Simulation summary

With TASK on r2SCAN geometries, we obtain for Si (Fd-3m) with Al on 3.12% of the Si sites (1.5×10²¹ cm⁻³) (periodic array of neutral dopants, at the undoped r2SCAN lattice, no spin-orbit coupling) (remark: the same calculation in HSE06 missed its lab check) an optical hole mass with E<sub>F</sub> shifted rigidly in the undoped host bands to give the same hole count of 0.362 m0 and a bare plasma frequency ω<sub>p</sub> of the pristine host under rigid-band p-type doping to the same carrier density of 2.43 eV.
With a collision-limit estimate on CCSD(T)//PBE0-D3(BJ), we obtain for the gas-phase reaction InMe2(NEt2) → InMe(NEt2) + Me (remark: not checked against measurements) an upper-bound log10 k(p→∞) at 200 °C, with k in s⁻¹ of -11.0, an upper-bound log10 k(p→∞) at 300 °C, with k in s⁻¹ of -5.8 and an upper-bound log10 k(p→∞) at 400 °C, with k in s⁻¹ of -2.2.
With rev-vdW-DF2, we obtain for H on S's site in free-standing monolayer 2H-WS2 (remark: not checked against measurements) an E<sub>form</sub> (neutral) relative to the isolated H<sub>2</sub> molecule and α-S of 2.89 eV.
Calculations on CH3CCCCH3 adsorbed on Al-terminated RuAl(100) with r2SCAN+rVV10//rev-vdW-DF2 (remark: the same calculation in rev-vdW-DF2 missed its lab check) yield an E<sub>form</sub> using CH<sub>4</sub> gas and H<sub>2</sub> gas as references of 6.23 eV.
Calculations on the NH<sub>2</sub> + H⁺ + 2e⁻ channel in the electron ionization of gas-phase NH<sub>3</sub> with CCSD(T)//ωB97X-D3(BJ) yield a reaction threshold energy from thermochemistry at 0 K of 18.14 eV.
Calculations on the etch step (*O)2SiF2 + HF(g) → (*O)SiF3 + *OH (HF breaking the Si-O back bond) on α-quartz SiO<sub>2</sub>(0001) slab terminated with 9.7 fluorine atoms per nm² (1.44 nm² cell) with r2SCAN+rVV10 (remark: one edge is a state of the slab's back) yield a vacuum-aligned HOMO level of the starting slab of -9.36 eV and an E<sub>LUMO</sub> − E<sub>vac</sub> of the slab before reaction of -2.79 eV.
Calculations on an O atom (bonded to 4 In; 3.69 Å from the defect) at interstitial H (charge -1; as a hydroxyl; nearest metals In at 2.8 Å, In at 2.8 Å, In at 2.9 Å, In at 3.0 Å and In at 3.1 Å) in a-InGaZnO (In:Ga:Zn = 2:1:1) with DFT (r2SCAN) (remark: not checked against measurements; a learned potential made the glass; it may ionize in a larger cell; metals trap two of the electrons, and in HSE06 such forms are almost never as stable as charge +1; includes a lasting rearrangement of the glass; without the cell's charged background, about 0.2 eV higher per unit of positive charge; with the core hole its sign may differ) yield an initial-state O 1s binding energy relative to the average for oxygen in the defect-free film of -0.05 eV and an initial-state chemical shift of the O 1s XPS binding energy from the same atom's defect-free value of -0.47 eV.
With DFT (r2SCAN), we obtain for an In atom (bonded to 6 O; 2.71 Å from the defect) at interstitial H (charge -1; as a hydroxyl; nearest metals Zn at 2.2 Å, Zn at 2.3 Å, In at 2.5 Å, In at 2.6 Å and In at 2.7 Å) in InGaZnO<sub>4</sub> quenched into the amorphous state at 270 K ps⁻¹ (remark: not checked against measurements; a learned potential made the glass; metals trap two of the electrons, and in HSE06 such forms are almost never as stable as charge +1; includes a lasting rearrangement of the glass; without the cell's charged background, about 0.2 eV higher per unit of positive charge; with the core hole its sign may differ) an initial-state In 1s binding energy relative to the average for indium in the defect-free film of -0.26 eV and an initial-state chemical shift of the In 1s XPS binding energy from the same atom's defect-free value of -0.16 eV.
With ωB97M-V//r2SCAN+rVV10, we obtain for an inhibitor layer of butanethiol (bound by BuSH + OH* → C4H9S* + H2O) on amorphous HfO<sub>2</sub> with 6.7 OH/nm² (1.19 nm² cell) (remark: r2SCAN+rVV10 missed its lab check on layers' densities and losses; one patch of a glass that a learned potential made) a reaction energy per added molecule from 0 to 0.8 per nm² of -0.24 eV, a reaction energy per added molecule from 0.8 to 1.7 per nm² of -0.15 eV, a reaction energy per added molecule from 1.7 to 2.5 per nm² of -0.18 eV, a reaction energy per added molecule from 2.5 to 3.3 per nm² of -0.14 eV and a reaction energy per added molecule from 3.3 to 4.2 per nm² of 0.43 eV.
With DFT (PBEsol), we obtain for a cluster of 5 Ir atoms on the bare RuO<sub>2</sub>(110) surface (lowest form found, unreacted with the surface) (remark: the same calculation in r2SCAN+rVV10 missed its lab check; rests on an intact structure that is metastable against reacting with the surface; the slab's magnetism may be an artefact) a binding energy per atom relative to isolated adatoms (positive = bound) of 1.80 eV, an energy to remove one atom from the cluster as an isolated adatom of 2.56 eV and a splitting energy into 3-atom + 2-atom adsorbed clusters of 3.99 eV.
Calculations on F migration by the interstitial mechanism in CoSi (space group P213) (under 1 bar each of HF and H2, as if the solution stayed dilute and no compound formed) with r2SCAN+rVV10 + harmonic transition-state theory on rescaled r2SCAN geometries and vibrations (remark: not checked against measurements) yield a log10 P (permeability in atoms/m/s, T = 100 °C) of -66.2, a log10 P (permeability in atoms/m/s, T = 400 °C) of -28.6 and a log10 P (permeability in atoms/m/s, T = 800 °C) of -11.1.
Calculations on substitutional zirconium on the carbon site in 4H-silicon carbide (space group P6<sub>3</sub>mc, #186) (4H polytype, quasi-cubic (k) C site, charge +1, 1 unpaired electron, Zr relaxed off the site) with DFT (r2SCAN) yield an interatomic distance between Zr and the 4th nearest of the silicon atoms neighboring it or its starting position of 2.66 angstrom and a stretching constant k(Zr–Si) for the 4th nearest Si among atoms neighboring Zr or its starting site of 6.4 eV/Å².
With r2SCAN-D4//ωB97X-D3(BJ), we obtain for the product complex of the gas-phase protolysis Hf(N(CH3)2)4 + HCl → Hf(N(CH3)2)3Cl + HN(CH3)2 (singlet) (remark: not checked against measurements) an enthalpy relative to the separated reactants at 298 K of -180.6 kJ/mol.
Calculations on the Ni(OH) + O⁺ + 2e⁻ channel in the electron ionization of gas-phase NiO(OH) with PBE0-D3(BJ)//ωB97X-D3(BJ) (remark: not checked against measurements) yield a reaction threshold energy from thermochemistry at 0 K of 17.68 eV.
Calculations on IrF5 adsorbed on Si-terminated IrSi(011) (axes b < a < c) with rev-vdW-DF2 (remark: some starts fell apart, so it may be short-lived) yield a ΔZPE of adsorption of 0.01 eV, a net atoms-in-molecules (AIM) charge of the adsorbate of -1.86 e, an adsorbate-induced work function change, one adsorbate per 1.57 nm² of 1.07 eV and a maximum harmonic vibrational wavenumber of the adsorbate of 556 1/cm.
Calculations on the reaction [C8H17S]* + Ru(tmm)(CO)3 → [C8H17S]Ru(tmm)(CO)2* + CO (Ru(tmm)(CO)3 = tricarbonyl(trimethylenemethane)ruthenium) at a full inhibitor layer of 1-octanethiol (bound by OctSH → C8H17S* + ½ H2; 6.1 per nm²) on bare Cu(111) (1.48 nm² cell) with optB88-vdW//r2SCAN+rVV10 (remark: not checked against measurements; from a constrained structure, not a true saddle) yield a transition-state energy referenced to the reactants at infinite separation of 9.02 eV and a barrier height measured from the adsorbed state of 9.47 eV.
Calculations on silicon atoms randomly occupying titanium lattice sites in titanium carbide (space group Fm-3m, #225) (5.8 per 100 lattice sites, or 12% of the Ti sites) with DFT (PBEsol) yield a density ρ of 4.90 g cm⁻³ and a ΔV/V<sub>0</sub> vs. the defect-free crystal with equal site count (uncertainty ≥ 0.5 percentage points) of -1.7 %.
With rev-vdW-DF2, we obtain for surface decomposition of NbCl<sub>3</sub>* to NbCl<sub>2</sub>* + Cl* on the Si termination of NbSi<sub>2</sub>(10-12) (remark: the surface itself rearranges) a d(Nb–Cl) at the transition state for the bond being cleaved of 3.23 angstrom, a TS imaginary mode frequency with a frozen slab (absolute value) of 114 1/cm, a q<sub>ads</sub>(TS), net Bader charge of -0.48 e and a ZPE difference between transition state and initial state of -0.02 eV.
With rev-vdW-DF2//r2SCAN+rVV10, we obtain for the reaction Zr* + F* + HNMe2(g) → Zr(NMe2)* + HF(g) at a top Zr atom (originally bonded to 6 F) on β-ZrF<sub>4</sub>(-111) surface (1.80 nm² cell) (remark: not checked against measurements) a ligand uptake energy (negative = exothermic) of 0.77 eV.
With ωB97M-V//ωB97X-D3(BJ), we obtain for BeF<sub>2</sub>⁺ → BeF⁺ + F (gas phase) (remark: not checked against measurements; unsure, as CCSD(T) disagrees) a ΔE<sub>diss</sub>(0 K) of 1.36 eV.
Calculations on a surface O atom (bonded to Si; accepting an H bond from N, accepting an H bond from O; level with the adsorbate-free surface's top heavy atom) beside reacted Sn(NMe2)4 (split into C6H19N3Sn (with H from the slab, on Si) and C2H6N (on Si)) on Si(100)-(2×1) with one OH and one H coadsorbed on each dimer in a non-alternating arrangement along the row (coverage 0.85 per nm²) with PBEsol ΔSCF on r2SCAN+rVV10 geometries (remark: its lab check passed, but had no case like this; other products may be lower) yield an O 1s core-electron binding energy (CEBE) from the adsorbate-free substrate's vacuum level on a scale anchored to one measured line of 533.73 eV.
Calculations on gaseous SnCl2(CO) (name: carbonyldichlorotin) with ωB97M-V without VV10//ωB97X-D3(BJ) yield a μ of 3.43 D.
Calculations on 1/6[-1-12](111) slip in lead telluride (space group Fm-3m, #225) with DFT (r2SCAN) (remark: not checked against measurements; the crystal is soft or unstable, so it depends on the cell's height) yield an unstable stacking energy, atoms relaxed only perpendicular to the fault plane of 260 mJ/m², a normalized displacement at the GSFE curve maximum, with atoms relaxed only normal to the fault plane of 0.8, an ideal shear strength (atoms relaxed only normal to the slip plane) of 2.16 GPa and a γ-surface energy at the full slip vector, atoms relaxed only perpendicular to the slip plane of 255 mJ/m².
Calculations on a Cl atom (bonded to 2 Zn of the surface; one of 2 alike) of the adsorbed product of the step HfCl3* → HfCl2* + Cl* (earlier: HfCl4 dissociates at its bond to Cl) on bare wurtzite ZnO(10-10) (coverage 0.75 per nm²) with HSE06 ΔSCF on r2SCAN+rVV10 geometries (remark: not checked against measurements; the product may have lower forms) yield a Cl 2p3/2 core-level shift (CLS) from the line of Cl bound to Hf in gas-phase HfCl<sub>4</sub> of -1.94 eV.
With DFT (r2SCAN), we obtain for W impurity at the Σ5 (210)[001] symmetric tilt grain boundary in face-centered cubic Rh (substituting for Rh 3.6 Å from the boundary plane, one solute atom per 0.81 nm²) (remark: this method missed its lab check) a segregation energy ΔE<sub>seg</sub> from a bulk Rh substitutional site (negative if bound) of 0.09 eV.
Calculations on [MoCl<sub>3</sub>(OH)<sub>2</sub>(H<sub>2</sub>O)]− in water (octahedral, triplet) with B3LYP-D4/C-PCM with no outer waters yield a maximum harmonic frequency ω<sub>max</sub> of 3815 1/cm.
With r2SCAN+rVV10//rev-vdW-DF2, we obtain for Al(CH3CH(CH3)O)I adsorbed on Al-terminated γ-TiAl(110) (remark: the same calculation in rev-vdW-DF2 missed its lab check; the slab's lower magnetic state isn't used) a formation energy w.r.t. Al(s) + CH<sub>4</sub>(g) + H<sub>2</sub>O(g) + HI(g) + H<sub>2</sub>(g) of -1.66 eV.
With RPA+rSE@PBEsol//r2SCAN+rVV10, we obtain for HCl adsorbate on a clean In<sub>0.5</sub>Ga<sub>0.5</sub>As(110) substrate (coverage 0.69 per nm², intact) (remark: not checked against measurements; the alloy is an ordered stand-in; at best metastable, as a reacted form is lower in r2SCAN+rVV10) an E<sub>ad</sub> (negative values indicate attraction to the surface) of -0.40 eV.
Calculations on Y-substituted wurtzite Al<sub>0.67</sub>Sc<sub>0.33</sub>N (16.7% cation-site substitution) ((0001) film at +2% biaxial strain, one quasi-random Al24Sc16Y8N48 cell) with DFT (LDA) (remark: not checked against measurements) yield a static dielectric constant in the c-plane, strain-clamped of 11.47 and a low-frequency dielectric constant for E ∥ c, clamped cell of 21.84.
With ωB97M-V/SMD//B3LYP-D4, we obtain for the first transition state in the aqueous cleavage of the Si-N bond of Si(CH3)2(NH2)-NHSiH3 (a cluster model of SiCN) by acid hydrolysis with H3O⁺ (3 further explicit waters, etchant at 1 mol/L, associative path; at this point: Si-O forms and 2 H transfers) a Si(central)–N(leaving) Wiberg index of 0.78, an intrinsic atomic orbital partial charge on the central silicon atom of 1.58 e, a leaving N atom charge (IAO) of -1.17 e and a Wiberg bond order (WBO) of the forming silicon–oxygen bond of 0.51.
With r2SCAN ΔSCF on r2SCAN+rVV10 geometries, we obtain for a Si atom (in Cl2HSi; bonded to H and 2 Cl, and to 4 W of the surface) of reacted SiHCl3 (split into Cl2HSi (on W) and Cl (on W)) on adsorbate-free W (110) facet (coverage 0.88 per nm²) (remark: its lab check passed, but had no case like this; other products may be lower) a Si 2p3/2 core-level binding energy (CLBE, Fermi-level reference, aligned to one measured peak) of 100.57 eV.
Calculations on the gas-phase reaction Al(CH3CH(CH2)CH3)2(dmap) → Al(dmap) + CH3CH(CH3)CH2CH2CH(CH3)CH3 (dmap: 1-dimethylamino-2-propoxide) with r2SCAN-D4//PBE0-D3(BJ) (remark: not checked against measurements) yield a molar enthalpy of reaction at 298 K of 157.9 kJ/mol.